First-principles data

[r²SCAN] Ti5Fe4Pd [P4/mmm]: average Ti Bader charge = 1.24 e, average Fe Bader charge = -1.24 e, average Pd Bader charge = -1.26 e
[r²SCAN] Sc6SnSb2Se3 [C2/m]: average Sc Bader charge = 1.58 e, average Sn Bader charge = -1.70 e, average Sb Bader charge = -1.64 e, average Se Bader charge = -1.50 e
[r²SCAN] Nb3ZnN [Cmcm]: average Nb Bader charge = 0.94 e, average Zn Bader charge = -1.04 e, average N Bader charge = -1.78 e
[r2SCAN+rVV10] BaPuS3 [Pnma]: average Ba Bader charge = 1.52 e, average Pu Bader charge = 1.96 e, average S Bader charge = -1.16 e
[r²SCAN] brüggenite (Ca(IO3)2·H2O): average Ca Bader charge = 1.68 e, average H Bader charge = 0.62 e, average I Bader charge = 2.68 e, average O Bader charge = -1.18 e
[r²SCAN] AcMg2Pt [Cmcm]: average Ac Bader charge = 1.29 e, average Mg Bader charge = 1.05 e, average Pt Bader charge = -3.39 e
[r2SCAN+rVV10] AgCd2AlTe4 [I-42m]: average Ag Bader charge = 0.16 e, average Cd Bader charge = 0.60 e, average Al Bader charge = 2.00 e, average Te Bader charge = -0.84 e
[r²SCAN] Cs3Na2CuF9 [P-3m1]: average Cs Bader charge = 0.92 e, average Na Bader charge = 0.91 e, average Cu Bader charge = 1.76 e, average F Bader charge = -0.70 e
[r²SCAN] LiYb2Pt2 [Immm]: average Li Bader charge = 0.85 e, average Yb Bader charge = 1.35 e, average Pt Bader charge = -1.78 e
[r²SCAN] HfNiPtIn [F-43m]: average Hf Bader charge = 1.74 e, average Ni Bader charge = -0.55 e, average Pt Bader charge = -1.62 e, average In Bader charge = 0.43 e
[r²SCAN] Hf3Au4Si2 [P-62m]: average Hf Bader charge = 1.74 e, average Au Bader charge = -1.10 e, average Si Bader charge = -0.40 e
[r2SCAN+U] CoTaNbO6 [P42nm]: average Co Bader charge = 1.47 e, average Ta Bader charge = 3.05 e, average Nb Bader charge = 2.92 e, average O Bader charge = -1.24 e
[r2SCAN+rVV10] CuPtS4 [C2/c]: average Cu Bader charge = 0.65 e, average Pt Bader charge = 0.31 e, average S Bader charge = -0.24 e
[r2SCAN+U] CaNi2O4 [P2/c]: average Ca Bader charge = 1.61 e, average Ni Bader charge = 1.43 e, average O Bader charge = -1.12 e
[r2SCAN+rVV10] CsEuAt3 [Cmcm]: average Cs Bader charge = 0.80 e, average Eu Bader charge = 1.43 e, average At Bader charge = -0.74 e
[r2SCAN+rVV10] La3Pt3Bi4 [I-43d]: average La Bader charge = 1.56 e, average Pt Bader charge = -1.25 e, average Bi Bader charge = -0.24 e